DFT results

## SiHCl3 on bare h-La2O3(0001), intact molecule, surface coverage 0.83 nm^-2
r2SCAN+rVV10 results
remark: at best metastable, as a reacted form is lower in r2SCAN+rVV10
deformation energy of the surface: 0.67 eV
adsorbate preparation energy: 1.90 eV
interaction energy of the deformed adsorbate and surface: -4.14 eV
nonlocal correlation contribution to the adsorption energy (dispersion): -0.37 eV
ΔZPE_ads: 0.02 eV
highest harmonic wavenumber of the adsorbate: 2008 cm-1

## α-cristobalite SiO2(101) with 4.9 Si-CH3 per nm², etch step (*O)3Si(CH3) + HF(g) + HF(g) → (*O)3SiF + CH4(g) + HF(g) (HF replacing CH3, with a second HF as the proton's relay), 1.63 nm² cell
RPBE//r2SCAN+rVV10 results
remark: r2SCAN+rVV10 missed its lab check on barriers
ΔE‡ relative to the adsorbed reactants: 2.41 eV
energy of the transition state with respect to the infinitely separated reactants: 2.00 eV
ΔE‡_rev (adsorbed products → TS): 3.71 eV

## rhombohedral MoS2, substitutional calcium impurity at the molybdenum site, Δμ_i = 0 for all elements, relative to the elemental phases
hybrid DFT (HSE06) results
remark: a hybrid suits this metal reservoir poorly; not checked against measurements
energy of defect formation with the Fermi level at the gap centre: 2.96 eV
stable charge state q at midgap E_F: -2 e
formation energy (charge 0, Fermi level at VBM): 3.56 eV
formation energy (charge -1, Fermi level at VBM): 3.61 eV
formation energy (charge -2, Fermi level at VBM): 4.25 eV
formation energy (charge -3, Fermi level at VBM): 5.54 eV

## theta-Al2O3, oxygen divacancy, charge -1, spin 1/2, on the O site with 3 Al at a mean 1.83 Å and the O site with 3 Al at a mean 1.79 Å, about C1 symmetry, nucleus: O with 4 Al at 1.84 to 2.00 Å, 4.42 Å from the atom with the most spin
r2SCAN on HSE06 geometries results
quadrupolar coupling constant χ of oxygen-17: -0.52 MHz
site spin magnetisation (Voronoi-cell integration): 0.028 electrons

## interstitial H in amorphous In-Mg oxide (In:Mg = 5:1)
hybrid DFT (HSE06) results
remark: a learned potential made the glass; not checked against measurements; the RPA puts such levels lower in energy; some of its traps are shallow in r2SCAN, and may ionise in a larger cell
std. dev. over samples of the +1/-1 transition energy level, most stable site for each charge: 0.13 eV

## (0001)-oriented GaN with OH (θ = 0.75) and H2O (θ = 0.25) preadsorbed on separate top Ga atoms, plus HCl adsorbed at an areal density of 5.7 × 10¹⁴ cm⁻², surface area of 1.05 nm² per cell
r2SCAN+rVV10 results
remark: a rebuilt layer, which a real surface needn't reach; the polar slab has an unscreened field; the starting surface has a lower form
vacuum level offset between the modified and unmodified surfaces (modified minus unmodified), referenced to the bulk-like region of the slab: 1.40 eV

## SiF3 adsorbed on Cl-precovered (5.2 nm⁻²) Si-terminated NbSi2(10-12), in-plane cell area 1.53 nm²
rev-vdW-DF2 results
remark: this method missed its lab check on clean surfaces
formation energy w.r.t. HF(g) + SiH4(g) + H2(g): -4.29 eV
adsorption energy relative to that on the clean surface (positive = destabilized): 0.13 eV

## clean Pt(111), ordered monolayer of the sulfonic acid C8H18O3S (R-SO3H → RSO3* + ½ H2, R = octyl), 3.75 molecules per square nanometre, with 1 in the computational cell
rev-vdW-DF2 results
remark: not checked against measurements
ΔE_rxn per molecule (vs uncoated surface + gas, negative if favourable): -1.05 eV
SAM formation energy per area vs the unfunctionalized surface and gas-phase precursor (favorable when negative): -3.9 eV/nm²
WF of the uncoated surface: 5.99 eV

## shorted metal/Ga0.67Sc0.33N/metal structure ((0001)-oriented wurtzite film, Hf(0001) electrodes), monodomain ordered-alloy slab of 8 cation planes, minority cations forming zigzag chains, hcp Hf strained to be commensurate with the slab
spin-polarized r2SCAN+rVV10 on geometries relaxed without spin results
remark: the same calculation in HSE06 missed its lab check; an interface reacted; rough, as the potential in the film isn't linear
n-type SBH (polarization away from the interface): 0.83 eV
electron Schottky barrier height with polarization pointing toward the interface: 1.31 eV
hole barrier height for polarization directed away from the interface: 2.59 eV
hole SBH at the interface on the head side of the polarization vector: 2.11 eV

## ZrSiO4 in non-crystalline form, one H2 molecule, at one cell's bottleneck, in a ring of 5 Zr, 2 Si and 7 O atoms, centred 1.37 Å from the nearest atom of the undisturbed glass, closest contact H to O 1.92 Å
r2SCAN on r2SCAN+rVV10 geometries results
remark: not checked against measurements; a learned potential made the glass; bonds of the glass change
permeation activation energy E_P (maximum along the most favorable pathway through the glass, measured from the free gas): 1.03 eV
diffusion energy barrier ΔE_diff (top of the easiest pathway through the glass, with the lowest-energy site as zero): 1.06 eV

## hydrogen interstitial defect in amorphous In-Hf-Zn oxide of metal composition In:Hf:Zn = 3:1:2, Δμ = 0 relative to ½H2, E_F = CBM, sample 1 with 145 atoms
hybrid DFT (HSE06) results
remark: a learned potential made the glass; the activation energy is too high, to judge by measurements on In-Ga-Zn oxides
ΔE_f(min) + ΔE_m(long-range) for charge state +1: 0.37 eV

## CH3OH adsorbed on N(CH3)2-precovered Mo(321) with 3.6 N(CH3)2 per nm², in-plane cell area 1.11 nm²
RPBE//rev-vdW-DF2 results
remark: the same calculation in rev-vdW-DF2 missed its lab check on clean surfaces
adsorption energy ΔE_ads (exothermic negative): 0.67 eV
adsorption energy relative to that on the clean surface (positive = destabilized): 1.12 eV

## am-Ga2O3, O atom (bonded to 3 Ga; 3.37 Å from the defect) at interstitial H (charge -1; as a hydroxyl; nearest metals Ga at 2.5 Å, Ga at 2.5 Å, Ga at 2.8 Å, Ga at 2.9 Å and Ga at 3.1 Å)
LAK on r2SCAN geometries results
remark: such values missed their lab check; a learned potential made the glass; metals trap two of the electrons
¹⁷O quadrupole coupling C_Q (eQV_zz/h): 4.54 MHz

## amorphous In-Ga-Zn oxide (In:Ga:Zn = 4:1:1), In atom (bonded to 5 O; to 4 O without the defect; 3.97 Å from the defect) at an O vacancy with one H 2.5 Å away (charge -1; as H on metal; the missing O was bonded to 4 In; the metals nearest to the vacant site are In at 1.9 Å, In at 2.0 Å, In at 2.0 Å, In at 2.4 Å and In at 3.7 Å)
HSE06 on r2SCAN geometries results
remark: such values missed their lab check, which had only other elements; a learned potential made the glass; the structure isn't a minimum in HSE06; it may ionize in a larger cell; metals trap two of the electrons, and in HSE06 such forms are almost never as stable as charge +1; includes a lasting rearrangement of the glass
QCC C_Q for In-115: 244 MHz

## the reaction MeCpH* → (MeCp)* + H* on Si-terminated HfSi(210) (axes b < c < a), MeCpH: 1-methylcyclopentadiene
optB88-vdW//rev-vdW-DF2 results
remark: not checked against measurements
reaction energy with each species adsorbed separately: -0.67 eV

## single CuInP2S6-type layer of AgAlP2S6, relaxed from a polar start, dipole pointing up
r2SCAN+rVV10 results
remark: not checked against measurements; it has no polar well
out-of-plane distance Δz between the two surface atomic planes: 3.24 Å
electrostatic potential difference (top vacuum minus bottom vacuum): 0.002 V

## Si0.5Ge0.5(100)(2×1) with one Cl per dimer atom, etch step (*Si)SiCl3 + Cl(g) → *Si• + SiCl4(g) (Cl• breaking the last Si-Si back bond; once the site has reacted with 2 Cl2), starting site geometry: one Si bound to Cl (2.05 Å), Cl (2.06 Å), Cl (2.06 Å) and Si (2.46 Å), cell area: 1.22 nm²
HSE06-D3(BJ)//r2SCAN+rVV10 with a ωB97M-V cluster correction results
remark: r2SCAN+rVV10 missed its lab check on barriers; includes the strain of a crowded layer; one random arrangement of the alloy; semilocal DFT tends to lower or remove radicals' barriers; without the halogen atom's spin-orbit coupling
E_TS − E_separated reactants: 0.38 eV

## non-crystalline In–Ga–Zn oxide with [In]:[Ga]:[Zn] = 2:3:1, In atom (bonded to 5 O at 2.06 to 2.18 Å), defect-free, melt-quenched sample 7
LAK on r2SCAN geometries results
remark: such values missed their lab check, which had only other elements; a learned potential made the glass
QCC C_Q for In-115: 108 MHz

## amorphous oxide of Ga and Zn in the atomic ratio 1:5, Zn atom (bonded to 4 O; 3.50 Å from the defect) at interstitial H (charge +1; as a hydroxyl; nearest metals Zn at 2.3 Å, Zn at 2.5 Å, Zn at 2.5 Å, Zn at 2.6 Å and Zn at 2.7 Å)
DFT (r2SCAN) results
remark: not checked against measurements; a learned potential made the glass; without the cell's charged background, about 0.2 eV higher per unit of positive charge; with the core hole its sign may differ
initial-state contribution to the Zn 1s binding energy shift from the average over Zn atoms in the defect-free film: -0.29 eV
initial-state ΔBE(Zn 1s) vs. the same atom without the defect: 0.07 eV

## a-InGaZnO4 at a low density of 4.75 g/cm³, O atom (neighbours Zn at 1.84 Å (which has 3 O), Zn at 1.85 Å (4 O), Zn at 1.96 Å (4 O)), quenched structure 6, no defects, broadening of 1 eV, energy axis shifted so the ZnO peak matches experiment
LAK with a full core hole on r2SCAN geometries results
remark: not checked against measurements; a learned potential made the glass
X-ray absorption cross-section σ at O K-edge peak 1 of 2: 0.89 Mb
O K-edge XANES peak height (absolute cross section, 2nd of 2 peaks): 0.65 Mb

## amorphous oxide of In and Zn in the atomic ratio 1:3, Zn atom (bonded to 4 O; 3.19 Å from the defect) at an O vacancy holding one H (charge +1; as H on metal; the missing O was bonded to 2 In and 2 Zn; nearest metals Zn at 1.9 Å, Zn at 2.2 Å, In at 2.4 Å, In at 2.4 Å and Zn at 3.1 Å)
LAK on r2SCAN geometries results
remark: such values missed their lab check; a learned potential made the glass
QCC C_Q for Zn-67: 22.8 MHz

## cyclo[CCHCHCHCH]* → cyclo[CCCHCHCH]* + H* on Hf/N-terminated HfN(100)
r2SCAN+rVV10//rev-vdW-DF2 results
remark: the same calculation in rev-vdW-DF2 missed its lab check
energy barrier for the surface reaction from the adsorbed initial state: 1.66 eV

## P at the fcc Cu Σ27(115)[1-10] symmetric tilt grain boundary, A = 1.00 nm² per solute
DFT (PBEsol) results
remark: only its sign in r2SCAN was checked against measurements
Rice-Wang ΔW_sep per solute, no solute migration to a better surface site after cleavage (< 0 embrittling): -0.59 eV

## m-HfO2, complex of a substitutional indium impurity at the hafnium site and a hydrogen interstitial defect, charge +1, spin 1/2, about C1 symmetry, nucleus: O with 3 Hf at 2.09 to 2.14 Å and 1 O at 2.32 Å, 2.32 Å from the atom with the most spin
r2SCAN on HSE06 geometries results
remark: in a test radical the isotropic part was over 25% off the all-electron value
¹⁷O Fermi contact term: -59.8 MHz
axial component of the ¹⁷O hyperfine tensor, (A∥ − A_iso)/2: -51.2 MHz

## SrO (210) in Fm-3m, cubic, slab with a stepped cut, 16.2 Å thick, in-plane periodicity 5.16 Å by 11.54 Å
DFT (r2SCAN) results
remark: may depend on the slab's thickness; may be a surface state
ionization potential (IP) of the highest occupied state: 3.70 eV

## substitutional Al on an Hf site near the amorphous HfO2/amorphous Al2O3 interface, site in the amorphous HfO2 film, 5.5 Å off interface 2, CN = 6 (O)
hybrid DFT (HSE06) results
remark: one site in one model; a metastable level; involves a charge at which the stack's own anions bond to each other; this method missed its lab check
defect level (+1/0) above E_V of a-HfO2: 1.40 eV
E_CBM(a-HfO2) − ε(+1/0): 4.15 eV
defect level (+1/0) above E_V of a-Al2O3: 1.14 eV
E_CBM(a-Al2O3) − ε(+1/0): 4.30 eV

## Al2O3 on InGaZn4O7 (both amorphous), Zn atom (bonded to 3 O at 1.95 to 2.15 Å and 1 C at 2.13 Å; bonded to the added C; 2.0 Å into the amorphous InGaZn4O7 from the interface) at C on O's site with added H (charge 0; spin moment 1 μB; 1.4 Å into the amorphous InGaZn4O7 from the interface) in a stack
PBEsol ΔSCF on HSE06 geometries results
remark: atoms' shifts narrowly missed their lab check; one small model of the interface; includes a wider rearrangement of the stack; atoms move off their sites
zinc 2p chemical shift excluding final-state screening, referred to the average photoemission line inside the amorphous InGaZn4O7 film without the defect: 0.52 eV
final-state relaxation component of the zinc 2p photoemission shift from the average line inside the amorphous InGaZn4O7 before the defect is introduced: -0.37 eV

## amorphous oxide of In and Zn in the atomic ratio 2:1, In atom (bonded to 6 O at 2.09 to 2.43 Å), defect-free, melt-quenched sample 3
r2SCAN with semicore states results
remark: such values missed their lab check, which had only other elements; a learned potential made the glass
QCC C_Q for In-115: 317 MHz

## Mg-doped polar orthorhombic Hf0.5Zr0.5O2 (Pca2₁) with Mg on 3.12% of cation sites and charge-compensating vacancies on 1.56% of O sites, epitaxial constraint: polar phase (001), biaxial strain +3%, orientation of lowest energy for this phase, 1 SQS, Zr16Hf15MgO63
r2SCAN+rVV10 results
mean Mg charge state from Bader partitioning, positive for electron loss: 1.77 e
mean Hf charge state from Bader partitioning, positive for electron loss: 2.73 e
mean Zr charge state from Bader partitioning, positive for electron loss: 2.69 e
mean O charge state from Bader partitioning, positive for electron loss: -1.36 e

## bare CoSi2(111), ending in a Si-Co-Si trilayer, ordered monolayer of the thiol C4H10S (R-SH → RS* + ½ H2, R = butyl), 4.1 molecules per square nanometre, with 2 in the computational cell
optB88-vdW on rev-vdW-DF2 geometries results
remark: not checked against measurements; noisy by about 0.05 eV
WF of the uncoated surface: 5.32 eV

## Zn2SiO4 in non-crystalline form, reaction Si-O + H2 → Si-H + H-O of one molecule with one Si-O bond, at a representative 1.6 Å Si–O bond, with the attacked Si coordinated by 4 O, and the leaving O by 1 Si and 2 Zn at 96° and 149° to that bond
r2SCAN+rVV10 results
remark: a learned potential made the glass
zero-point shift in the energy of the molecular precursor state at the bond (free gas and empty glass as reference): 0.13 eV

## amorphous oxide of In and Ga in the atomic ratio 2:1, O atom (bonded to 2 In and 1 Ga; 1.84 Å from the defect) at interstitial H (charge -1; as a hydroxyl; nearest metals In at 2.6 Å, In at 2.8 Å, In at 2.8 Å, In at 2.8 Å and Ga at 2.8 Å)
HSE06 on r2SCAN geometries results
remark: such values missed their lab check; a learned potential made the glass; metals trap two of the electrons, and in HSE06 such forms are almost never as stable as charge +1; includes a lasting rearrangement of the glass
¹⁷O quadrupole coupling C_Q (eQV_zz/h): 4.12 MHz